Crystal  Space group  Case  observed  Method  Result
BaLaTi2O6  P4/mmm  -  -  r2SCAN meta-GGA  density of states within about 0.4 eV of the Fermi energy 0.278 states/eV per atom
rutile (titania)  -  (001) surface plane, 5.9 Å slab  TiO2 (rutile, P42/mnm): electron affinity = 3.9 eV (approximate)  DFT-LDA  E_vac − E_CBM 4.24 eV
NbK2Cl2Br4  C2/m  (001) surface plane, 11.8 Å slab  -  SCAN+rVV10  E_vac − E_F 4.25 eV
AlGa6InN8  P3m1  neutral gallium-site vacancy (V_Ga) (site 1 of 6), 48-atom cell, μ_i = μ_i(pure element)  -  PET-OMat-S (machine-learned potential)  formation enthalpy 6.98 eV